Computed values

When rhombohedral ordered PbS0.2Se0.4Te0.4 in No. 160 is calculated with PET-OMAD-S (machine-learned potential), the modulus of rigidity (Hill average) is 21.65 GPa, the modulus of elasticity (Hill average) is 56.14 GPa, the elastic modulus C11 is 74.57 GPa, the elastic modulus C12 is 24.16 GPa, the elastic modulus C13 is 39.20 GPa and the elastic modulus C33 is 59.00 GPa. We ran GGA-PBEsol on rhombohedral ordered In0.6Ga0.4P0.8Sb0.2 in No. 160 and found that its modulus of rigidity (Hill average) is 31.88 GPa, its modulus of elasticity (Hill average) is 81.95 GPa, its elastic modulus C11 is 110.7 GPa, its elastic modulus C12 is 39.44 GPa, its elastic modulus C13 is 35.47 GPa and its elastic modulus C33 is 131.7 GPa.